Computed values

According to DFT-HSE06, FePO4-II (wavelength: 209) has a refractive index at 209 nm on HSE06's bands of 1.74 and a birefringence at 209 nm on HSE06's bands of 0.029.
According to DFT-r2SCAN, the LaPS (001) surface (Pnma) has a surface energy of 0.5 J/m².
At the DFT-r2SCAN level, MgAg2SiSe4 (I-42m) shows a lattice thermal conductivity along c at 300 K by the Boltzmann equation in r2SCAN of 0.62 W/(m K).
At the r2SCAN+rVV10 level, the (02-21) surface of BaZnO2 (P3121) shows a surface energy of 1.1 J/m².
At the r2SCAN+U level, CrVO4-type GaPO4 (Cmcm) shows a density of 4.43 g/cm³. In the lab, GaPO4 (trigonal, P3121) shows a density of 3.567 g/cm³.
At the G0W0 with spin-orbit coupling level, Sn2BeCaAs4 (I-4) shows a theoretical band gap of 1.0 eV.
At the DFT-r2SCAN level, CdGa10O16 (R3m) shows a volume of 11 Å³ per atom.
According to DFT-r2SCAN, AgSr3 (Cmcm) has a formation energy of -0.1 eV per atom.
At the Boltzmann equation in r2SCAN, with S's mass set to 79 level, Mg3Se2S (P-3m1) (temperature: 300, mass of: S, mass: 79.0) shows a share of the lattice thermal conductivity that is tunnelling between modes at 300 K by the Boltzmann equation in r2SCAN, with one element's mass changed of 4.19 %, a share of the heat-carrying phonons' scattering that is by four-phonon collisions at 300 K by the Boltzmann equation in r2SCAN, with one element's mass changed of 12.2 %, a free path beyond which half of the heat is carried at 300 K by the Boltzmann equation in r2SCAN, with one element's mass changed of 20.9 nm, a lattice thermal conductivity along a at 300 K by the Boltzmann equation in r2SCAN, with one element's mass changed of 5.91 W/(m K), a lattice thermal conductivity along b at 300 K by the Boltzmann equation in r2SCAN, with one element's mass changed of 5.91 W/(m K) and a lattice thermal conductivity along c at 300 K by the Boltzmann equation in r2SCAN, with one element's mass changed of 6.87 W/(m K).
At the DFT-r2SCAN level, the (101) surface of Cu2S (P43212) (remark: may be polar) shows a surface energy of 0.5 J/m².
At the derived from first-order quasi-harmonic phonons in HSE06 (with r2SCAN's k-mesh correction) level, chalcopyrite ZnGeAs2 (I-42d) shows a thermoelastic relaxation strength at 300 K by HSE06 of 5.19 parts per thousand.
At the DFT-HSE06 level, Bi2Sr2O2S3 (C2/m) shows a volume of 23 Å³ per atom.
At the DFT-r2SCAN level, SnZn8Au6 (R-3) shows a density of 11.30 g/cm³, an energy above competing phases of 28 meV/atom, a cohesive energy of 2.55 eV/atom and a states at Fermi level of 0.24 per eV per atom.
According to DFT-r2SCAN, the (211) surface of AgCd7 (Fm-3m) has a surface energy of 0.5 J/m².
At the DFT-r2SCAN level, the ordered Mg0.75Hg0.25Te (210) surface (P-43m) shows a surface energy of 0.4 J/m².
At the DFT-r2SCAN level, CdAgTi4C2 (P-6m2) shows a shear modulus of 69 GPa and a Young's modulus of 175 GPa.